formula	system	method	remark	result
clean Si₀.₅Ge₀.₅(100) with the p(2×2) buckled-dimer reconstruction	recoil ejection of Ge from the surface, kick 50° from the outward normal at a random open azimuth to the Ge atom, which has 2 Ge-Ge and 1 Ge-Si bonds to the surface and is outermost, 1.22 nm² cell at 0 K, one trajectory after a recoil of 11.74 eV	r2SCAN molecular dynamics	-	gain in potential energy (at 14.46 fs) 1.29 eV; gain in potential energy (at 30.63 fs) 3.26 eV; gain in potential energy (at 50.62 fs) 4.48 eV; gain in potential energy (at 71.95 fs) 5.04 eV; gain in potential energy (at 96.1 fs) 5.17 eV; gain in potential energy (at 122.44 fs) 5.15 eV
amorphous InGaZnO4	In atom (neighbours O at 2.02, 2.08, 2.10, 2.10 and 2.36 Å; nearest metal Ga at 3.20 Å; 3.57 Å from the defect) at interstitial H (charge 0; as H on metal; nearest metals Zn at 1.7 Å, Zn at 1.7 Å, Ga at 3.1 Å, Ga at 3.2 Å and Zn at 3.4 Å)	LAK on r2SCAN geometries	a learned potential made the glass; the structure isn't a minimum in HSE06; the isotropic part lacks core polarization; this form is never the stable one in HSE06	isotropic ¹¹⁵In hyperfine coupling -27.1 MHz; principal ¹¹⁵In hyperfine value (smallest in size) -26.4 MHz; principal ¹¹⁵In hyperfine value (middle in size) -27.0 MHz; principal ¹¹⁵In hyperfine value (largest in size) -28.1 MHz